Crystal; System; Functional; Remark; ⁸⁹Y HFC principal value (smallest in magnitude) [MHz]; ⁸⁹Y hyperfine A-tensor eigenvalue of second-largest magnitude [MHz]; ⁸⁹Y HFC principal value (largest in magnitude) [MHz]
bixbyite Y2O3; Ca_Y-Ge_Y associate, charge +1, spin 1/2, on the Y site with 6 O at a mean 2.28 Å and the Y site with 6 O at a mean 2.28 Å, about C1 symmetry, nucleus: Y with 6 O at 2.20 to 2.46 Å, 2.23 Å from the atom with the most spin; hybrid DFT (HSE06); the isotropic part lacks core polarization; 8.28; 8.50; 8.85